PBEsol gives TiSi$_2$ (Strukturbericht C54), (113) twin boundary, Ru on Ti site (area per solute 0.72 nm², axis convention a < b < c) (remark: not checked against measurements; the fracture surfaces are metastable) a Rice-Wang ΔW$_{sep}$ per solute, most favorable free-surface site on either side of the fracture (< 0 embrittling) of 0.19 eV. RPBE predicts that ordered Ag-for-Cu substitution (1 per 16 Cu sites) in Cu in Fm$\bar{3}$m, #225 (neutral Cu$_{15}$Ag cell with Im-3m symmetry, [110] tension, lateral contraction and shears free to relax) has a tensile stress (true) at 10% extension of 3.45 GPa. PBE0-D3(BJ)/SMD//B3LYP-D4 gives reaction of aqueous NH$_2$O⁻ with the SiH$_2$(OH)–SbH$_2$ cluster (Sb-doped Si model) breaking the Si–Sb bond (explicit solvation by 3 further H2O, 1 mol dm⁻³ etchant, by an associative mechanism) (remark: this method missed its lab check) a Gibbs free energy of the product complex relative to the separated reactants at 25 °C of -66.2 kJ mol⁻¹. r2SCAN+rVV10 gives a single sulfur adatom on a bare InAs(110) surface a nearest-neighbor As distance at the saddle point of the minimum-barrier hop of 2.17 Å, a Δz from the clean surface's topmost atom, at the saddle point of the hop with the lowest activation energy of 1.42 Å, a net atomic charge from Bader analysis at the saddle of the easiest hop of -0.71 e and an abs(μ$_{spin}$) on the adatom (Hirshfeld, easiest-hop saddle) of 0.00 μB. PBE0-D3(BJ) on r2SCAN+rVV10 geometries gives the reaction Ta-N + HCl → Ta-Cl + H-N of one molecule with one Ta-N bond in a-Ta$_3$N$_5$ (single site chosen for a low-energy product: bond length 1.94 Å, Ta under attack bound to 5 N, departing N bound to 3 Ta with angles of 100° and 102° to that bond) (remark: a learned potential made the glass) a calculated band gap at Γ of the host cell before the molecule is added of 3.08 eV. r2SCAN ΔSCF on r2SCAN+rVV10 geometries gives a C atom (in C8H20N2OTa; bonded to 3 H and C; C-C 1.53 Å; one of 3 alike) of the adsorbed product of the step O-Ta(NtBu)(NEt2)2* + H2O → O-Ta(NtBu)(NEt2)(OH)* + HNEt2 (earlier: Ta(NtBu)(NEt2)3 binds at O-H and loses NEt2 as HNEt2) on hydroxylated monoclinic HfO$_2$($\bar{1}$11) surface (2.3 terminal OH/nm², 2.3 bridging OH/nm²) (surface coverage 0.76 nm⁻²) (remark: its lab check passed, but had no case like this; the product may have lower forms) a binding energy E$_b$ of the carbon 1s level with respect to the vacuum level of the surface without adsorbates (calibrated to one measured line) of 289.50 eV. r2SCAN on HSE06 geometries gives iron incorporated on the indium sublattice (Fe$_\text{In}$) in InP (charge -1, spin 2, about D2d symmetry, nucleus: In with 4 P at 2.56 Å, 8.34 Å from the atom with the most spin, mean of 8 alike) an atomic spin population (Voronoi partitioning) of 0.001 electrons. r2SCAN+rVV10 predicts that H-covered Mo(100) at a coverage of 5.1 H atoms/nm², starting from the clean surface (0.79 nm² surface cell) (remark: a rebuilt layer, which a real surface needn't reach; r2SCAN+rVV10's magnetism here may be an artefact) has an initial-state mean Bader charge of the surface molybdenum atoms that go on to bond 1 added H of -0.10 e, a Q$_{Bader}$ (mean, after modification) of surface Mo bonded to 1 added H of 0.17 e, a mean Mo–Mo back-bond length before modification, for back bonds that stay intact, surface Mo bonded to 1 of the added H of 2.704 Å and a mean Mo–Mo back-bond length after modification, intact back bonds of surface Mo bonded to 1 added H of 2.854 Å.